Relaxed structures from a DFT study of S on Zn's site in ZnS (F-43m)

They can include metastable forms and reference structures, such as a clean host or a free molecule. Learned potentials proposed many of the starting structures, and made any amorphous part.

A periodic cell (S109Zn107, charge +1, net moment 1 μB), relaxed in HSE06:
216
Lattice="0 16.1704 0 -16.1704 0 0 0 0 16.1704" pbc="T T T"
Zn -10.759 10.751 0.001
Zn -0.001 10.761 0
Zn -13.359 13.378 0.058
S -15.492 15.605 0.553
S -14.728 1.265 1.267
S -9.42 1.352 1.341
S -4.064 1.37 1.317
S -12.152 4.017 1.331
S -1.372 4.036 1.296
S -6.747 4.052 1.337
S -14.832 6.738 1.333
S -9.449 6.73 1.339
S -4.047 6.736 1.334
S -12.134 9.428 1.339
S -6.747 9.418 1.341
S -1.356 9.43 1.339
S -14.827 12.123 1.344
S -9.422 12.112 1.339
S -4.069 12.111 1.347
S -6.745 14.82 1.339
S -12.072 14.808 1.351
S -1.508 14.698 1.461
Zn -2.792 0.05 2.711
Zn -10.766 2.694 2.68
Zn -5.404 2.705 2.679
Zn -0.13 2.729 2.701
Zn -13.492 5.391 2.673
Zn -8.092 5.393 2.686
Zn -2.705 5.386 2.673
Zn -10.79 8.077 2.691
Zn -5.395 8.075 2.688
Zn -0.009 8.082 2.687
Zn -13.473 10.763 2.699
Zn -8.084 10.761 2.696
Zn -2.712 10.764 2.689
Zn -10.737 13.444 2.715
Zn -5.415 13.466 2.693
Zn -8.078 16.168 2.694
Zn -0.007 13.407 2.752
Zn -13.359 16.101 2.781
S -1.361 1.321 4.033
S -6.74 1.352 4.035
S -14.832 3.989 3.984
S -9.441 4.043 4.031
S -4.045 4.04 4.027
S -12.145 6.722 4.027
S -6.745 6.734 4.034
S -1.35 6.724 4.024
S -14.83 9.427 4.034
S -9.445 9.423 4.037
S -4.05 9.421 4.038
S -12.13 12.123 4.036
S -6.746 12.116 4.044
S -14.827 14.815 4.036
S -9.422 14.82 4.047
S -4.069 14.812 4.048
S -12.101 1.358 4.059
S -1.371 12.091 4.068
Zn -5.413 0.001 5.396
Zn -13.486 2.688 5.393
Zn -8.09 2.697 5.382
Zn -2.712 2.7 5.387
Zn -10.788 5.387 5.381
Zn -5.394 5.389 5.379
Zn -0.002 5.372 5.361
Zn -13.481 8.077 5.381
Zn -8.091 8.08 5.384
Zn -2.696 8.074 5.381
Zn -10.785 10.77 5.389
Zn -5.393 10.77 5.389
Zn -0.001 10.754 5.405
Zn -13.473 13.46 5.396
Zn -8.084 13.463 5.398
Zn -2.712 13.47 5.396
Zn -10.759 16.158 5.408
Zn -0.001 16.159 5.398
S -14.832 1.344 6.73
S -4.048 1.345 6.726
S -9.432 1.352 6.739
S -12.141 4.04 6.724
S -6.744 4.044 6.724
S -1.349 4.038 6.718
S -14.835 6.726 6.714
S -9.445 6.735 6.726
S -4.048 6.735 6.725
S -12.141 9.429 6.73
S -6.746 9.428 6.731
S -1.356 9.42 6.739
S -14.83 12.125 6.733
S -9.445 12.122 6.736
S -4.05 12.121 6.738
S -12.134 14.82 6.731
S -6.747 14.818 6.741
S -1.356 14.82 6.729
Zn -13.478 0 8.078
Zn -8.092 -0.001 8.088
Zn -2.702 0.003 8.079
Zn -10.789 2.697 8.077
Zn -5.397 2.699 8.072
Zn -0.012 2.696 8.079
Zn -13.483 5.395 8.07
Zn -8.09 5.392 8.072
Zn -2.698 5.391 8.071
Zn -10.786 8.085 8.075
Zn -5.393 8.083 8.076
Zn -0.002 8.079 8.08
Zn -13.481 10.778 8.082
Zn -8.091 10.775 8.079
Zn -2.696 10.778 8.086
Zn -10.79 13.468 8.083
Zn -5.395 13.471 8.084
Zn -0.009 13.472 8.077
S -12.139 1.349 9.427
S -6.739 1.348 9.418
S -1.358 1.352 9.423
S -9.442 4.046 9.417
S -4.05 4.047 9.413
S -14.834 4.051 9.413
S -12.139 6.741 9.418
S -6.746 6.74 9.419
S -1.354 6.739 9.42
S -14.835 9.445 9.433
S -9.445 9.433 9.424
S -4.048 9.434 9.424
S -12.145 12.132 9.437
S -6.745 12.125 9.425
S -1.35 12.135 9.435
S -14.832 14.826 9.421
S -9.449 14.82 9.429
S -4.047 14.825 9.423
Zn -10.788 0.003 10.768
Zn -5.393 0.005 10.771
Zn -0.005 0.006 10.76
Zn -13.486 2.717 10.755
Zn -8.083 2.702 10.756
Zn -2.714 2.703 10.771
Zn -10.784 5.399 10.76
Zn -5.395 5.395 10.764
Zn -0.013 5.39 10.769
Zn -13.483 8.088 10.765
Zn -8.09 8.087 10.767
Zn -2.698 8.088 10.768
Zn -10.788 10.778 10.772
Zn -5.394 10.78 10.771
Zn -0.002 10.798 10.787
Zn -13.492 13.486 10.767
Zn -8.092 13.473 10.766
Zn -2.705 13.486 10.773
S -9.428 1.345 12.103
S -14.856 1.387 12.106
S -4.056 1.353 12.112
S -12.131 4.048 12.111
S -6.748 4.05 12.109
S -1.364 4.053 12.106
S -14.834 6.746 12.108
S -9.442 6.742 12.113
S -4.05 6.746 12.112
S -12.141 9.435 12.119
S -6.744 9.435 12.115
S -1.349 9.441 12.121
S -9.441 12.128 12.116
S -4.045 12.132 12.119
S -12.152 14.827 12.142
S -6.746 14.822 12.107
S -1.372 14.863 12.124
S -14.832 12.175 12.17
Zn -13.406 0.16 13.373
Zn -10.735 2.731 13.428
Zn -13.486 5.403 13.442
Zn -0.129 13.458 13.43
Zn -8.077 0.006 13.456
Zn -2.676 0.089 13.515
Zn -5.396 2.706 13.453
Zn -0.109 2.663 13.496
Zn -8.083 5.404 13.457
Zn -2.713 5.388 13.456
Zn -10.789 8.082 13.462
Zn -5.397 8.087 13.46
Zn -0.012 8.08 13.463
Zn -13.486 10.766 13.471
Zn -8.09 10.778 13.462
Zn -2.712 10.773 13.459
Zn -10.766 13.479 13.465
Zn -5.403 13.48 13.455
S -12.063 1.359 14.8
S -6.743 1.353 14.806
S -4.056 4.047 14.806
S -14.856 4.053 14.772
S -9.428 4.056 14.814
S -12.139 6.732 14.81
S -6.739 6.741 14.811
S -1.358 6.736 14.807
S -14.832 9.429 14.815
S -9.432 9.42 14.807
S -4.048 9.433 14.814
S -12.101 12.1 14.801
S -6.74 12.124 14.807
S -1.361 12.127 14.838
S -9.42 14.818 14.807
S -4.064 14.842 14.789
S -1.296 1.292 14.867
S -14.727 14.892 14.893
Zn -13.406 2.785 15.999
Zn -2.676 2.644 16.07
Zn -2.792 13.448 16.11
Zn -5.405 0.001 16.158
Zn -8.077 2.703 16.154
Zn -10.789 5.391 16.156
Zn -5.393 5.388 16.154
Zn -0.005 5.399 16.153
Zn -13.478 8.081 16.159
Zn -8.092 8.071 16.16
Zn -2.702 8.08 16.156
Zn -5.413 10.763 16.158
Zn -8.078 13.465 16.161
Zn -10.732 16.161 16.168

A periodic cell (S109Zn107, charge +2), relaxed in HSE06:
216
Lattice="0 16.1704 0 -16.1704 0 0 0 0 16.1704" pbc="T T T"
Zn -10.76 0.003 0.008
Zn -8.097 2.699 0.006
Zn -16.162 5.405 0.008
Zn -10.739 5.426 0.003
Zn -5.383 5.378 -0.001
Zn -13.467 8.068 0.006
Zn -2.704 8.068 -0.001
Zn -10.788 10.783 -0.001
Zn -8.097 13.461 -0.001
Zn -13.41 2.755 0.089
Zn -2.751 2.769 0.142
Zn -13.396 13.414 0.142
S -1.343 14.823 1.092
S -4.074 1.327 1.331
S -6.736 4.04 1.342
S -4.038 6.721 1.347
S -12.126 9.43 1.342
S -1.351 9.411 1.349
S -14.839 12.092 1.331
S -9.445 12.127 1.347
S -4.043 12.122 1.345
S -6.754 14.814 1.349
S -9.435 1.353 1.358
S -1.309 4.037 1.373
S -12.055 4.111 1.382
S -14.812 6.73 1.358
S -9.404 6.761 1.355
S -6.732 9.434 1.352
S -12.129 14.856 1.373
S -14.65 1.515 1.524
Zn -8.097 0.002 2.703
Zn -10.756 2.72 2.725
Zn -5.421 2.71 2.715
Zn -13.445 5.41 2.725
Zn -8.073 5.402 2.703
Zn -2.691 5.394 2.709
Zn -16.164 8.068 2.703
Zn -10.764 8.093 2.703
Zn -5.385 8.08 2.694
Zn -13.455 10.745 2.715
Zn -8.086 10.781 2.694
Zn -2.69 10.76 2.686
Zn -10.771 13.474 2.71
Zn -5.405 13.475 2.686
Zn -13.408 0.082 2.764
Zn -2.75 0.139 2.774
Zn -16.083 2.757 2.764
Zn -16.027 13.415 2.774
S -6.736 1.337 4.044
S -1.309 1.369 4.043
S -4.038 4.032 4.037
S -6.723 6.742 4.048
S -1.346 6.736 4.049
S -14.828 9.43 4.044
S -9.424 9.443 4.047
S -4.035 9.436 4.036
S -12.133 12.128 4.037
S -6.73 12.131 4.036
S -1.347 12.162 4
S -9.43 14.819 4.049
S -4.003 14.819 4
S -14.797 14.856 4.043
S -12.054 1.377 4.117
S -14.788 4.112 4.116
S -9.402 4.059 4.063
S -12.107 6.763 4.063
Zn -16.162 0.003 5.411
Zn -13.445 2.72 5.415
Zn -8.073 2.698 5.407
Zn -2.691 2.705 5.4
Zn -16.167 5.427 5.432
Zn -10.765 5.401 5.405
Zn -5.385 5.389 5.393
Zn -13.467 8.093 5.407
Zn -8.08 8.085 5.392
Zn -2.698 8.082 5.389
Zn -10.777 10.78 5.393
Zn -5.392 10.774 5.384
Zn -0.001 10.783 5.382
Zn -13.46 13.474 5.4
Zn -8.084 13.467 5.389
Zn -2.687 13.479 5.4
Zn -10.738 16.169 5.432
Zn -5.383 16.165 5.382
S -4.038 1.342 6.726
S -14.812 1.354 6.736
S -6.723 4.043 6.746
S -1.346 4.045 6.741
S -4.036 6.733 6.737
S -12.122 9.443 6.746
S -6.732 9.434 6.736
S -1.345 9.434 6.724
S -14.823 12.127 6.726
S -9.432 12.129 6.738
S -4.038 12.128 6.721
S -12.121 14.819 6.741
S -6.732 14.821 6.724
S -1.343 14.823 6.736
S -9.404 1.351 6.766
S -12.107 4.059 6.768
S -9.42 6.746 6.75
S -14.815 6.762 6.766
Zn -13.467 0.002 8.073
Zn -16.164 2.699 8.073
Zn -10.764 2.698 8.098
Zn -5.385 2.69 8.085
Zn -13.468 5.402 8.098
Zn -8.08 5.388 8.09
Zn -2.698 5.385 8.087
Zn -10.778 8.085 8.09
Zn -5.395 8.074 8.079
Zn -0.005 8.093 8.098
Zn -13.476 10.78 8.085
Zn -8.092 10.77 8.079
Zn -2.705 10.761 8.067
Zn -10.781 13.467 8.087
Zn -5.405 13.46 8.067
Zn -0.001 13.461 8.073
Zn -8.072 16.16 8.098
Zn -2.705 16.165 8.073
S -12.126 1.337 9.434
S -6.732 1.348 9.438
S -1.351 1.345 9.416
S -14.828 4.04 9.434
S -9.424 4.043 9.448
S -4.035 4.032 9.44
S -12.122 6.742 9.448
S -6.732 6.731 9.438
S -1.345 6.72 9.439
S -14.817 9.433 9.438
S -9.434 9.434 9.438
S -4.043 9.42 9.424
S -12.134 12.131 9.44
S -6.746 12.122 9.424
S -1.347 12.105 9.41
S -14.821 14.814 9.416
S -9.446 14.821 9.439
S -4.061 14.819 9.41
Zn -13.455 2.71 10.75
Zn -2.75 13.416 10.704
Zn -0.014 16.152 10.72
Zn -8.086 2.69 10.786
Zn -2.69 2.681 10.765
Zn -10.777 5.389 10.786
Zn -5.392 5.379 10.779
Zn -0.001 5.377 10.788
Zn -13.476 8.079 10.786
Zn -8.092 8.074 10.775
Zn -2.705 8.062 10.766
Zn -10.786 10.774 10.779
Zn -5.415 10.751 10.756
Zn -0.009 10.759 10.764
Zn -13.484 13.475 10.765
Zn -8.103 13.46 10.766
Zn -10.788 16.165 10.788
Zn -5.407 16.156 10.763
S -1.383 14.782 12.042
S -14.838 1.327 12.096
S -9.445 1.342 12.133
S -4.045 1.341 12.125
S -12.133 4.032 12.133
S -6.73 4.031 12.135
S -14.823 6.721 12.133
S -9.433 6.733 12.134
S -4.038 6.717 12.133
S -12.134 9.436 12.135
S -6.746 9.42 12.127
S -1.347 9.406 12.11
S -14.824 12.121 12.125
S -9.449 12.128 12.133
S -4.063 12.102 12.107
S -6.76 14.819 12.11
S -1.347 3.995 12.166
S -12.17 14.819 12.166
Zn -0.168 13.335 13.339
Zn -2.831 15.997 13.338
Zn -13.399 0.136 13.421
Zn -16.03 2.766 13.421
Zn -2.749 10.7 13.421
Zn -5.466 13.416 13.421
Zn -10.772 2.704 13.48
Zn -5.406 2.681 13.48
Zn -13.462 5.393 13.48
Zn -8.084 5.384 13.472
Zn -2.687 5.395 13.483
Zn -10.781 8.081 13.472
Zn -5.405 8.062 13.465
Zn -0.001 8.068 13.466
Zn -13.484 10.76 13.48
Zn -8.104 10.761 13.465
Zn -10.771 13.479 13.483
Zn -8.097 16.165 13.466
S -1.349 1.09 14.819
S -6.754 1.344 14.819
S -9.43 4.044 14.824
S -4.004 3.996 14.823
S -12.122 6.735 14.824
S -6.732 6.72 14.826
S -1.343 6.731 14.827
S -14.821 9.411 14.819
S -9.446 9.434 14.826
S -4.06 9.406 14.824
S -1.383 12.039 14.787
S -6.76 12.105 14.824
S -12.17 12.161 14.823
S -15.076 14.818 14.82
S -9.435 14.823 14.827
S -4.127 14.783 14.787
S -12.13 1.367 14.861
S -14.798 4.035 14.861
Zn -2.828 13.338 16.003
S -0.138 16.029 16.027
Zn -8.072 8.093 16.165
Zn -0.014 10.715 16.156
Zn -5.406 10.76 16.161
Zn -5.45 16.152 16.156

A periodic cell (S109Zn107, charge +1, net moment 1 μB), relaxed in HSE06:
216
Lattice="0 16.1704 0 -16.1704 0 0 0 0 16.1704" pbc="T T T"
Zn -5.401 0.009 0.002
Zn -10.8 5.374 0.005
Zn -0.009 5.401 0.002
Zn -8.081 8.081 0.006
Zn -16.161 10.763 0.007
Zn -10.757 10.757 0.006
Zn -5.374 10.8 0.005
Zn -13.41 13.409 0
Zn -10.763 16.161 0.007
S -15.606 15.608 0.688
S -9.431 1.346 1.346
S -4.055 1.389 1.322
S -12.177 3.991 1.345
S -6.748 4.053 1.343
S -1.389 4.056 1.322
S -14.828 6.74 1.346
S -9.447 6.728 1.343
S -4.053 6.748 1.343
S -12.127 9.429 1.348
S -6.728 9.448 1.343
S -1.346 9.431 1.346
S -9.429 12.127 1.348
S -3.991 12.177 1.345
S -6.74 14.829 1.346
S -14.817 12.125 1.351
S -12.125 14.817 1.351
S -1.266 14.895 1.449
S -14.894 1.269 1.452
Zn -8.084 0.003 2.7
Zn -10.768 2.691 2.692
Zn -5.406 2.719 2.692
Zn -13.489 5.394 2.686
Zn -8.091 5.397 2.694
Zn -2.719 5.406 2.692
Zn -10.781 8.08 2.697
Zn -5.397 8.091 2.694
Zn -0.003 8.084 2.7
Zn -13.463 10.765 2.705
Zn -8.08 10.781 2.697
Zn -2.691 10.768 2.692
Zn -10.766 13.463 2.705
Zn -5.394 13.489 2.686
Zn -2.788 0.162 2.772
Zn -0.162 2.789 2.772
Zn -16.103 13.38 2.819
Zn -13.38 16.103 2.82
S -6.734 1.351 4.038
S -14.829 4.02 4.026
S -9.437 4.042 4.037
S -4.05 4.051 4.046
S -12.134 6.724 4.033
S -6.743 6.743 4.038
S -1.351 6.735 4.038
S -14.823 9.43 4.044
S -9.431 9.431 4.036
S -4.042 9.437 4.037
S -12.125 12.125 4.048
S -6.724 12.134 4.033
S -9.43 14.823 4.044
S -4.019 14.83 4.026
S -12.102 1.361 4.077
S -1.361 1.362 4.114
S -1.361 12.102 4.077
S -14.81 14.81 4.105
Zn -5.393 0.005 5.389
Zn -13.481 2.696 5.412
Zn -8.084 2.699 5.389
Zn -2.733 2.733 5.443
Zn -10.78 5.39 5.39
Zn -5.401 5.401 5.394
Zn -0.005 5.393 5.39
Zn -13.471 8.079 5.388
Zn -8.087 8.087 5.391
Zn -2.699 8.084 5.389
Zn -16.161 10.753 5.419
Zn -10.772 10.772 5.393
Zn -5.39 10.78 5.39
Zn -13.447 13.446 5.441
Zn -8.079 13.471 5.388
Zn -2.696 13.481 5.412
Zn -16.163 16.163 5.446
Zn -10.753 16.161 5.419
S -4.058 1.347 6.75
S -9.422 1.354 6.746
S -12.13 4.046 6.737
S -6.744 4.048 6.736
S -1.347 4.058 6.75
S -14.822 6.733 6.729
S -9.435 6.737 6.733
S -4.048 6.744 6.736
S -12.124 9.426 6.733
S -6.737 9.436 6.733
S -1.354 9.423 6.746
S -9.426 12.125 6.733
S -4.045 12.13 6.737
S -6.732 14.822 6.728
S -14.82 1.354 6.757
S -14.823 12.114 6.756
S -12.114 14.823 6.756
S -1.354 14.821 6.757
Zn -13.467 0 8.099
Zn -8.073 0.001 8.086
Zn -2.705 0.008 8.101
Zn -10.78 2.699 8.088
Zn -5.406 2.704 8.095
Zn -0.008 2.705 8.101
Zn -13.475 5.395 8.086
Zn -8.09 5.394 8.087
Zn -2.704 5.406 8.095
Zn -10.777 8.082 8.087
Zn -5.395 8.09 8.087
Zn -0.001 8.073 8.086
Zn -13.466 10.763 8.094
Zn -8.082 10.777 8.087
Zn -2.699 10.78 8.088
Zn -10.764 13.466 8.094
Zn -5.395 13.475 8.086
Zn 0 13.467 8.1
S -12.126 1.354 9.437
S -6.743 1.35 9.439
S -1.355 1.355 9.435
S -9.437 4.046 9.434
S -14.824 4.054 9.431
S -4.052 4.052 9.43
S -12.127 6.736 9.433
S -6.742 6.742 9.431
S -1.35 6.743 9.439
S -14.82 9.42 9.43
S -9.43 9.43 9.432
S -4.046 9.437 9.434
S -12.118 12.118 9.432
S -6.736 12.127 9.433
S -1.354 12.126 9.437
S -14.822 14.822 9.433
S -9.42 14.821 9.43
S -4.054 14.825 9.431
Zn -10.766 0.004 10.765
Zn -5.39 0.007 10.785
Zn -0.003 0.003 10.772
Zn -13.482 2.707 10.774
Zn -8.089 2.701 10.781
Zn -2.708 2.708 10.782
Zn -10.782 5.391 10.784
Zn -5.398 5.398 10.783
Zn -0.007 5.39 10.785
Zn -13.473 8.077 10.783
Zn -8.086 8.086 10.784
Zn -2.701 8.089 10.781
Zn -10.772 10.772 10.785
Zn -5.391 10.782 10.783
Zn -0.003 10.765 10.765
Zn -13.469 13.469 10.763
Zn -8.077 13.474 10.782
Zn -2.707 13.482 10.774
S -9.435 1.347 12.13
S -14.844 1.372 12.114
S -4.049 1.356 12.122
S -12.134 4.043 12.133
S -6.748 4.05 12.128
S -1.355 4.049 12.122
S -14.827 6.738 12.131
S -9.436 6.737 12.13
S -4.049 6.748 12.128
S -12.123 9.423 12.128
S -6.737 9.436 12.13
S -1.347 9.435 12.13
S -14.814 12.114 12.109
S -9.423 12.124 12.128
S -4.043 12.134 12.133
S -12.114 14.814 12.109
S -6.738 14.827 12.13
S -1.372 14.844 12.114
Zn -13.451 0.052 13.387
Zn -0.052 13.45 13.385
Zn -8.082 0.005 13.475
Zn -2.646 0.091 13.502
Zn -0.091 2.646 13.502
Zn -10.775 2.702 13.466
Zn -5.39 2.705 13.464
Zn -13.488 5.388 13.473
Zn -8.09 5.393 13.479
Zn -2.705 5.39 13.464
Zn -10.78 8.076 13.481
Zn -5.394 8.09 13.479
Zn -0.005 8.082 13.475
Zn -13.472 10.766 13.466
Zn -8.076 10.78 13.481
Zn -2.702 10.775 13.466
Zn -10.766 13.472 13.466
Zn -5.388 13.488 13.472
S -14.702 14.701 14.67
S -12.129 1.324 14.817
S -6.738 1.354 14.82
S -14.865 4.037 14.806
S -9.443 4.04 14.829
S -4.055 4.055 14.814
S -12.137 6.727 14.828
S -6.741 6.741 14.824
S -1.354 6.738 14.82
S -14.822 9.432 14.822
S -9.422 9.423 14.822
S -4.04 9.443 14.829
S -12.093 12.093 14.807
S -6.726 12.137 14.828
S -1.323 12.128 14.816
S -9.432 14.822 14.822
S -4.038 14.865 14.806
S -1.294 1.294 14.882
Zn -13.462 2.73 16.05
Zn -2.731 13.46 16.047
Zn -2.665 2.665 16.069
Zn -8.082 2.698 16.165
Zn -5.392 5.392 16.165
Zn -13.474 8.084 16.169
Zn -2.698 8.082 16.165
Zn -8.084 13.474 16.169

A periodic cell (S109Zn107), relaxed in HSE06:
216
Lattice="0 16.1704 0 -16.1704 0 0 0 0 16.1704" pbc="T T T"
Zn -13.463 2.776 0.006
Zn -13.47 8.071 0
Zn -10.752 10.75 0.011
Zn 0.001 10.739 0.001
Zn -10.79 16.167 0.007
Zn -13.393 13.36 0.065
S -15.766 15.594 0.395
S -9.44 1.347 1.346
S -4.025 1.354 1.309
S -6.737 4.034 1.345
S -1.369 4.06 1.338
S -14.821 6.736 1.349
S -4.057 6.742 1.347
S -12.111 9.41 1.35
S -6.737 9.441 1.35
S -1.355 9.414 1.348
S -9.431 12.129 1.35
S -4.039 12.124 1.338
S -1.306 14.625 1.315
S -6.737 14.826 1.339
S -12.084 4.093 1.356
S -9.408 6.747 1.352
S -14.805 12.055 1.365
S -12.136 14.821 1.358
S -14.675 1.553 1.502
Zn -2.664 0.053 2.643
Zn -13.454 0.047 2.718
Zn -8.089 0.001 2.689
Zn -10.781 2.704 2.7
Zn -5.376 2.684 2.678
Zn -16.168 2.78 2.712
Zn -13.466 5.399 2.705
Zn -8.076 5.382 2.698
Zn -2.702 5.395 2.688
Zn -10.762 8.075 2.706
Zn -5.396 8.086 2.696
Zn 0 8.071 2.701
Zn -13.448 10.729 2.722
Zn -8.081 10.787 2.699
Zn -2.695 10.765 2.69
Zn -10.779 13.477 2.701
Zn -5.387 13.484 2.68
Zn -16.104 13.363 2.776
S -6.728 1.34 4.03
S -1.324 1.35 4.017
S -9.421 4.041 4.048
S -4.043 4.036 4.035
S -6.736 6.737 4.044
S -1.357 6.74 4.049
S -9.424 9.439 4.047
S -4.048 9.435 4.041
S -12.125 12.122 4.046
S -6.726 12.139 4.036
S -14.812 14.821 4.036
S -9.429 14.822 4.043
S -3.987 14.827 3.987
S -12.086 1.357 4.085
S -14.814 4.095 4.088
S -12.113 6.742 4.057
S -14.821 9.41 4.059
S -1.354 12.084 4.074
Zn -13.471 2.704 5.389
Zn -8.077 2.685 5.387
Zn -2.691 2.687 5.373
Zn -10.773 5.382 5.398
Zn -5.389 5.382 5.385
Zn -0.005 5.417 5.418
Zn -13.464 8.074 5.409
Zn -8.083 8.082 5.392
Zn -2.702 8.086 5.39
Zn -16.16 10.751 5.417
Zn -10.774 10.781 5.396
Zn -5.391 10.784 5.388
Zn -13.469 13.476 5.392
Zn -8.081 13.477 5.386
Zn -2.688 13.478 5.389
Zn -16.163 16.167 5.381
Zn -10.76 16.168 5.411
Zn -5.365 16.161 5.359
S -14.824 1.348 6.731
S -9.421 1.348 6.75
S -4.039 1.341 6.722
S -12.122 4.041 6.749
S -6.738 4.039 6.733
S -1.353 4.036 6.731
S -9.43 6.739 6.74
S -4.049 6.737 6.731
S -12.122 9.439 6.746
S -6.739 9.438 6.734
S -1.356 9.425 6.749
S -14.82 12.128 6.739
S -9.431 12.136 6.739
S -4.044 12.135 6.729
S -12.127 14.822 6.742
S -6.727 14.829 6.719
S -1.345 14.826 6.732
S -14.818 6.747 6.763
Zn -13.481 0.001 8.082
Zn -2.695 0.003 8.082
Zn -10.784 2.685 8.094
Zn -5.393 2.687 8.074
Zn -0.004 2.692 8.082
Zn -13.473 5.382 8.095
Zn -8.088 5.382 8.083
Zn -2.703 5.384 8.075
Zn -10.779 8.082 8.088
Zn -5.396 8.082 8.078
Zn -0.002 8.09 8.096
Zn -13.471 10.786 8.089
Zn -8.089 10.78 8.082
Zn -2.702 10.785 8.082
Zn -10.783 13.477 8.089
Zn -5.397 13.477 8.075
Zn -0.003 13.475 8.083
Zn -8.084 16.161 8.085
S -12.14 1.34 9.443
S -6.749 1.348 9.422
S -1.354 1.349 9.431
S -14.825 4.034 9.434
S -9.438 4.039 9.433
S -4.054 4.043 9.417
S -12.126 6.736 9.435
S -6.745 6.739 9.425
S -1.356 6.736 9.417
S -14.82 9.44 9.433
S -9.436 9.438 9.431
S -4.052 9.435 9.422
S -12.133 12.138 9.443
S -6.745 12.134 9.425
S -1.354 12.131 9.43
S -14.831 14.825 9.433
S -9.45 14.829 9.442
S -4.054 14.825 9.419
Zn -5.405 0.002 10.766
Zn -0.012 0 10.782
Zn -13.493 2.683 10.795
Zn -8.097 2.687 10.778
Zn -2.705 2.707 10.777
Zn -10.786 5.382 10.782
Zn -5.401 5.384 10.77
Zn -0.004 5.396 10.766
Zn -13.474 8.085 10.775
Zn -8.092 8.082 10.774
Zn -2.708 8.075 10.761
Zn -10.782 10.783 10.779
Zn -5.403 10.778 10.767
Zn -0.01 10.774 10.769
Zn -13.489 13.483 10.782
Zn -8.095 13.477 10.773
Zn -2.716 13.479 10.766
Zn -10.811 16.161 10.804
S -9.449 1.341 12.132
S -14.861 1.353 12.147
S -4.078 1.361 12.092
S -12.136 4.036 12.128
S -6.754 4.043 12.116
S -1.361 4.072 12.097
S -14.823 6.741 12.114
S -9.439 6.736 12.121
S -4.059 6.742 12.112
S -12.128 9.434 12.121
S -6.748 9.435 12.119
S -1.353 9.416 12.108
S -14.831 12.121 12.128
S -9.44 12.135 12.126
S -4.055 12.122 12.116
S -6.751 14.825 12.116
S -1.39 14.839 12.116
S -12.181 14.826 12.181
Zn -2.731 10.732 13.44
Zn -0.125 13.405 13.39
Zn -13.528 0.048 13.505
Zn -8.088 0.003 13.475
Zn -2.69 0.099 13.481
Zn -10.8 2.685 13.481
Zn -5.394 2.706 13.465
Zn -0.083 2.701 13.502
Zn -13.483 5.394 13.47
Zn -8.097 5.383 13.468
Zn -2.71 5.391 13.46
Zn -10.781 8.086 13.469
Zn -5.409 8.075 13.462
Zn -0.008 8.071 13.465
Zn -13.48 10.764 13.475
Zn -8.088 10.785 13.468
Zn -10.78 13.477 13.482
Zn -5.404 13.479 13.455
S -12.157 1.348 14.847
S -6.739 1.349 14.816
S -1.378 1.379 14.795
S -9.44 4.035 14.818
S -14.833 4.059 14.803
S -4.073 4.073 14.809
S -12.122 6.739 14.814
S -6.753 6.736 14.815
S -1.356 6.736 14.814
S -14.822 9.414 14.815
S -9.421 9.425 14.814
S -4.062 9.417 14.818
S -12.094 12.082 14.815
S -6.74 12.132 14.816
S -1.37 12.059 14.8
S -9.439 14.826 14.825
S -4.053 14.84 14.781
S -14.851 14.614 14.855
Zn -2.775 13.409 16.045
Zn -2.67 2.703 16.088
Zn -5.388 0 16.159
Zn -8.089 2.692 16.167
Zn -10.754 5.416 16.166
Zn -5.405 5.397 16.167
Zn -0.003 5.387 16.168
Zn -8.074 8.09 16.168
Zn -2.705 8.071 16.163
Zn -5.4 10.775 16.161
Zn -8.088 13.475 16.167
